crystal  system  method  remark  binding energy (positive if bound) relative to 4 separate atoms of interstitial H 7.0 Å into the 4H-SiC (Fermi level at the VBM of 4H-SiC) [eV]  binding energy (positive if bound) relative to 4 separate atoms of interstitial H 7.0 Å into the 4H-SiC (Fermi level at mid-gap of 4H-SiC) [eV]
Si vacancy with added 4 H near the interface of SiO2 on the polar faces of 4H-SiC  distance from interface 1 3.2 Å, within 4H-SiC, (0001) Si-face in contact with SiO<sub>2</sub>  HSE06  one site in one model; the defect moves or rebonds away from this site; not checked against measurements  6.09  15.08